DFT results

[r²SCAN ΔSCF on r²SCAN+rVV10 geometries] hydroxylated hexagonal La2O3(0001), with 10.0 OH per nm², O atom (in C4H10AlO; bonded to C and Al, and to La of the surface; accepting 2 H bonds from O) of the adsorbed product of the step O-H* + AlMe2(OiPr) → O-AlMe(OiPr)* + CH4, coverage 0.83 per nm² (remark: not checked against measurements; one of several forms of this termination; the surface is metastable, as it has a lower form; the product may have lower forms): initial-state part of the O 1s shift (relative to O bonded to C and Al in gaseous AlMe2(OiPr)) = -0.62 eV
[r²SCAN ΔSCF on r²SCAN+rVV10 geometries] clean bixbyite In2O3(111) surface, surface O atom (bonded to In, and to W of the adsorbate; 1.0 Å above the adsorbate-free surface's top heavy atom) beside reacted WF6 (split into F5W (on In and O) and F (on In)), surface concentration Γ = 0.56 nm⁻² (remark: its lab check passed, but had no case like this; other products may be lower): initial-state component of the O 1s binding energy shift with respect to the substrate line = 1.46 eV
[PBEsol ΔSCF on HSE06 geometries] Al2O3-covered, gallium-terminated GaAs(001), O atom (bonded to 1 Al at 1.81 Å and 2 Ga at 1.91 Å; 1.9 Å from the defect's centre; 0.3 Å into the amorphous Al2O3 from the interface) at a Ga dangling bond (backed by two As and one O) (charge 0; spin moment 1 μB; 0.5 Å into the GaAs from the interface) in a stack (remark: atoms' shifts narrowly missed their lab check; one small model of the interface): initial-state contribution to the O 1s core-level shift relative to the mean line position inside defect-free amorphous Al2O3 = 0.08 eV, final-state term in ΔEB(O 1s), taking the interior mean of the defect-free amorphous Al2O3 as zero = -1.29 eV
[PBEsol ΔSCF on HSE06 geometries] HfO2-on-SiO2 dielectric stack on the (001) surface of silicon, O atom (bonded to 2 Si at 1.65 to 1.66 Å with an angle of 145°; 1.7 Å from the defect's centre; 0.1 Å into the Si from the Si/SiO2 interface at the channel's upper face) at a Si dangling bond (backed by two Si and one O) (charge 0; spin moment 1 μB; 0.6 Å into the Si from the Si/SiO2 interface at the channel's upper face) in a stack (remark: atoms' shifts narrowly missed their lab check; one small model of the interface): O 1s ΔBE, initial-state part (with defect minus without, same atom) = 0.02 eV, O 1s chemical shift due to final-state effects, relative to the same atom in the defect-free system = -0.14 eV
[r²SCAN ΔSCF on r²SCAN+rVV10 geometries] (111) surface of TiN with a full oxygen overlayer where the next nitrogen layer would lie and hydrogen on every third oxygen atom, O atom (in a molecule with no bond to the surface; bonded to H and C; accepting an H bond from O, donating an H bond to O) of intact adsorbed MeOH, surface concentration Γ = 1.08 nm⁻² (remark: not checked against measurements; an idealized termination): initial-state part of the O 1s shift (relative to O bonded to H and C in gaseous MeOH, after adding the adsorbate-free surface's work function) = 0.20 eV
[r²SCAN ΔSCF] rutile (titania), Ag at the Ti position, charge +1, atom: O with 2 Ti at 1.95 to 2.01 Å and 1 Ag at 2.00 Å, 2.0 Å from the defect (remark: such values missed their lab check; metastable, as the same atoms form a lower defect): initial-state contribution to the O 1s core-level shift relative to the perfect crystal = 0.63 eV
[r²SCAN ΔSCF on r²SCAN+rVV10 geometries] amorphous HfO2 surface at a coverage of 6.7 OH per nm², O atom (in CH3O3S; bonded to S, and to Hf of the surface; one of 2 alike) of reacted MeSO3H (split into CH3O3S (on Hf) and H (on O)), surface concentration Γ = 0.84 nm⁻² (remark: not checked against measurements; one small patch, and a learned potential made the glass; other products may be lower): initial-state part of the O 1s shift (relative to O bonded to S in gaseous MeSO3H) = -0.42 eV
[r²SCAN ΔSCF on r²SCAN+rVV10 geometries] α-cristobalite SiO2(101) with 4.9 single silanols per nm², O atom (in C4H13N2O3Si; bonded to H and O; accepting an H bond from O, donating an H bond to O) of the adsorbed product of the step O-SiH(NMe2)2* + O3 → O-Si(NMe2)2(OOOH)* (earlier: SiH(NMe2)3 binds at O-H and loses NMe2 as HNMe2), coverage 0.61 per nm² (remark: not checked against measurements; the product may have lower forms): O 1s BE shift due to initial-state effects (reference: O attached to one O in an isolated O3 molecule) = -0.56 eV
[r²SCAN ΔSCF on r²SCAN+rVV10 geometries] bare β-Si3N4(0001), O atom (bonded to C; O-C 1.14 Å; one of 2 alike) of intact adsorbed dicobalt hexacarbonyl tert-butylacetylene, coverage 0.67 per nm² (remark: not checked against measurements; the surface is metastable, as it has a lower form; partly dissociated, with a bond stretched by over 18%; at best metastable, as a reacted form is lower; a bond of the surface opens): initial-state part of the O 1s shift (relative to O bonded to C in gaseous CCTBA) = 0.59 eV
[r²SCAN ΔSCF on r²SCAN+rVV10 geometries] bare α-Al2O3(0001), surface O atom (bonded to W of the adsorbate; 4.6 Å above the adsorbate-free surface's top heavy atom) beside reacted WCl6 (split into Cl5OW (with O from the slab, on Al) and Cl (on Al)), coverage 0.73 per nm² (remark: its lab check passed, but had no case like this; other products may be lower): initial-state component of the O 1s binding energy shift with respect to the substrate line = 2.97 eV
[PBEsol ΔSCF on HSE06 geometries] amorphous ZrO2/amorphous Al2O3 heterostructure, O atom (bonded to 3 Zr at 1.99 to 2.24 Å; 2.4 Å from the defect's centre; 0.7 Å into the amorphous ZrO2 from the interface) at an O vacancy (charge -1; spin moment 1 μB; 1.9 Å into the amorphous ZrO2 from the interface) in a stack (remark: atoms' shifts narrowly missed their lab check; one small model of the interface): initial-state contribution to the O 1s core-level shift relative to the mean line position inside defect-free amorphous ZrO2 = 0.07 eV, final-state term in ΔEB(O 1s), taking the interior mean of the defect-free amorphous ZrO2 as zero = -0.18 eV
[r²SCAN ΔSCF on r²SCAN+rVV10 geometries] hydroxylated monoclinic ZrO2(-111) surface (4.5 bridging OH/nm²), O atom (in C9H17N2O3Zr; bonded to H and O; accepting an H bond from O, donating an H bond to O) of the adsorbed product of the step O-Zr(C5H5)(NMe2)2* + O3 → O-Zr(C5H5)(NMe2)(NMeCH2-OOOH)* (earlier: ZrCp(NMe2)3 binds at O-H and loses NMe2 as HNMe2), surface concentration Γ = 0.75 nm⁻² (remark: its lab check passed, but had no case like this; the product may have lower forms): initial-state component of the O 1s binding energy shift with respect to the substrate line = 2.81 eV